DFT results

RuCoAl₂ (P4mm, no. 99), Au replacing Co (site 3 of 3), substituted fraction x = 1/12 by r2SCAN -> near-Fermi-level density of states (DOS, window half-width ≈ 0.4 eV) 0.500 states/eV per atom
triniobium germanide (Nb₃Ge) (Cmcm, no. 63) by LDA -> near-Fermi-level density of states (DOS, window half-width ≈ 0.4 eV) 0.700 states/eV per atom